DFT results

[r2SCAN] near-interface Si vacancy at nitrided SiO2 on the polar faces of 4H-SiC, 3.2 Å into the 4H-SiC from interface 1, the Si face, (0001), of 4H-SiC against nitrided SiO2, at a site bonded to 4 C (remark: one site in one model; shallow levels aren't counted; the defect moves or rebonds away from this site; its rebonding leaves an atom further out short of a bond): trap charge state in equilibrium with E_F at E_v of 4H-SiC = 2 e, stable charge q for a Fermi energy at the 4H-SiC conduction-band edge = -3 e